Computed values

| Formula | Symmetry | System | Method | Remark | Result |
|---|---|---|---|---|---|
| orthorhombic ordered CdSe0.25S0.75 | Pmn2_1 | S_{Cd}, Wyckoff position 2a (0, 0.82, 0.48) | r²SCAN+rVV10 with HSE06 band edges | - | zero-phonon line for electron capture in charge state +1 1.50 eV; reorganization energy for electron capture by the q = +1 defect 0.57 eV; avg. phonon energy (e⁻ capture at q = +1) 26 meV; lower bound on the HR factor for electron capture at charge +1 22.1; classical energy barrier to non-radiative electron capture by the defect in charge state +1 0.38 eV; luminescence band maximum for radiative capture of an electron by the defect with charge +1 0.93 eV |
| alpha-alumina | - | N_{O}-C_{Al} complex | PBE0 | - | association energy ((C_{Al}–N_{O})^× from C_{Al}^• + N_{O}′, energy released on pairing) 2.96 eV; association energy ((C_{Al}–N_{O})′′ from C_{Al}′ + N_{O}′, energy released on pairing) 1.94 eV |
| cubic lithium hexahydridoplatinate(IV) | Fm-3m | Li_{i} | r²SCAN with HSE06 band edges | - | charge-state transition level (+/0) referenced to the VBM 3.86 eV; charge-state transition level (+/0) under the CBM 0.03 eV |
| 2H-molybdenum disulfide | - | Ta_{Mo}-P_{S} complex | hybrid DFT (HSE06) | shallow levels aren't counted | q_max (most positive stable charge) 0 e; lower limit of the stable charge-state range -2 e |